First-principles data

diffusion of Cl along the coincidence interface between Rh(111) and N-terminated TiN(111), coincidence-site match of 16:13 surface cells, θ = 13.9°, TiN strain -0.4%, -0.4%
functional: RPBE
remark: the same calculation in r2SCAN missed its lab check; an idealized interface
substitutional chlorine energy relative to the most stable chlorine state there: 0.15 eV
relative stability of the Cl_Rh–V_Rh pair (energy above the most stable Cl state there): 0.00 eV

Cl diffusion along the coincidence interface of Cu(111) with two sheets of 2H-MoS2, coincidence-site match of 19:12 surface cells, θ = 6.6°, MoS₂ strain -0.2%, -0.2%
functional: RPBE+D4
remark: the same calculation in r2SCAN missed its lab check; an idealized interface
substitutional chlorine energy relative to the most stable chlorine state there: 0.00 eV
relative stability of the Cl_Cu–V_Cu pair (energy above the most stable Cl state there): 0.25 eV